DFT results

| formula | symmetry | system | theory | remark | result |
|---|---|---|---|---|---|
| 4H-silicon carbide | - | pair made of an Al substitutional on Si and the C self-interstitial, 4H polytype, +3 charge state, Si site with 4 C neighbors at 1.88–1.89 Å | DFT (r2SCAN) | - | net atomic charge from Bader analysis for one Si atom 3.1 Å from the center of the defect 2.57 e; average Bader charge of 2 Si atoms 3.2 Å from the defect center 2.71 e; average Bader charge of 3 Si atoms 3.3 Å from the defect center 2.73 e; average Bader charge of 2 C atoms 3.5 Å from the defect center -2.74 e |
| amorphous HfO<sub>2</sub> bearing 6.7 OH groups per square nanometer | - | Si atom (bonded to C and 3 Cl, and to O of the surface) of intact adsorbed SiMeCl3, adsorption density 0.84 nm⁻² | r²SCAN on r²SCAN+rVV10 geometries | one small patch, and a learned potential made the glass; at best metastable, as a reacted form is lower; a bond of the surface opens | Si Bader charge (ground state) 2.89 e; net Bader charge of the core-ionized silicon atom, core-hole charge included 2.24 e; ΔN<sub>Bader</sub> of the adsorbate (core-hole state minus ground state, overestimates charge transfer) 0.29 |
| bare (001) surface of C54-TiSi<sub>2</sub> | - | Si atom (bonded to O and 3 C) of intact adsorbed SiMe3(OMe), adsorption density 0.64 nm⁻² | r²SCAN on r²SCAN+rVV10 geometries | the thin slab distorts; the surface is metastable, as it has a lower form; at best metastable, as a reacted form is lower; a bond of the surface opens | Si Bader charge (ground state) 2.88 e |
| clean Si-Co-Si trilayer-terminated CoSi<sub>2</sub>(111) | - | surface Si atom (bonded to 3 Co and 2 Si, and to In of the adsorbate; level with the adsorbate-free surface's top heavy atom; one of 2 alike) beside reacted InMe3 (split into CH3In (on Co and Si), CH3 (on Co and Si) and CH3 (on Si)), adsorption density 0.91 nm⁻² | r²SCAN on r²SCAN+rVV10 geometries | other products may be lower | Si Bader charge (ground state) 0.35 e; net Bader charge of the core-ionized silicon atom, core-hole charge included -0.54 e |
| Pt | Fm-3m | Si on Pt's site at the coherent twin boundary on (111) | DFT (r2SCAN) | - | Bader charge of Si at the site nearest the fault plane 1.41 e; d<sub>min</sub>(Si–X) at the site nearest the fault plane, X = any neighboring atom 2.48 angstrom; net atomic charge of Si from Bader analysis, far from the fault 1.07 e; shortest interatomic distance to Si at a site far from the fault 2.712 angstrom; relaxation volume at a bulk-like site far from the fault plane -2.9 Å³ |
| zircon-type hafnium silicate | - | pair made of an O-site vacancy and an interstitial H atom, charge -3, atom: Si with 1 H at 1.75 Å, 3 O at 1.76 to 1.79 Å and 1 Hf at 2.52 Å, 1.2 Å from the defect | DFT (r2SCAN) | - | net Bader charge on Si in the ground state 1.68 e; Bader charge difference Δq of Si (defective minus pristine crystal) -1.51 e |
| (2×1)-reconstructed Si(100) surface with each dimer atom capped by one H | - | surface Si atom (bonded to 3 Si, and to Sb of the adsorbate; level with the adsorbate-free surface's top heavy atom) beside the adsorbed product of the step Si-H* + SbCl3 → Si-SbCl2* + HCl, adsorption density 0.85 nm⁻² | r²SCAN on r²SCAN+rVV10 geometries | the product may have lower forms | Si Bader charge (ground state) -0.15 e |
| amorphous SiO2 with 4.1 OH per nm² | - | surface Si atom (bonded to 3 O, and to F of the adsorbate; level with the adsorbate-free surface's top heavy atom) beside adsorbed atomic F, coverage 0.69 per nm² | r²SCAN on r²SCAN+rVV10 geometries | one small patch, and a learned potential made the glass; the surface is metastable, as it has a lower form; a bond of the surface opens | Si Bader charge (ground state) 3.23 e; net Bader charge of the core-ionized silicon atom, core-hole charge included 3.51 e |
| bare GaAs(110) | - | Si atom (bonded to N and 3 C; one of 2 alike) of intact adsorbed SiMe3(NHSiMe3), coverage 0.74 per nm² | r²SCAN on r²SCAN+rVV10 geometries | - | Si Bader charge (ground state) 2.83 e; net Bader charge of the core-ionized silicon atom, core-hole charge included 1.97 e; ΔN<sub>Bader</sub> of the adsorbate (core-hole state minus ground state, overestimates charge transfer) 0.17 |
| adsorbate-free β-Si<sub>3</sub>N<sub>4</sub>(0001) | - | surface Si atom (bonded to 3 N, and to N of the adsorbate; 0.3 Å below the adsorbate-free surface's top heavy atom) beside intact adsorbed N2H4, adsorption density 0.67 nm⁻² | r²SCAN on r²SCAN+rVV10 geometries | the surface is metastable, as it has a lower form | Si Bader charge (ground state) 3.04 e; net Bader charge of the core-ionized silicon atom, core-hole charge included 2.95 e |
| bare Pnma-NiSi(010) (shortest cell edge along b) | - | surface Si atom (bonded to 4 Ni and Si, and to C of the adsorbate; level with the adsorbate-free surface's top heavy atom) beside intact adsorbed CoCp2, adsorption density 0.89 nm⁻² | r²SCAN on r²SCAN+rVV10 geometries | the thin slab distorts; the surface is metastable, as it has a lower form; partly dissociated, with a bond stretched by over 18%; a bond of the surface opens | Si Bader charge (ground state) 0.87 e; net Bader charge of the core-ionized silicon atom, core-hole charge included -0.02 e |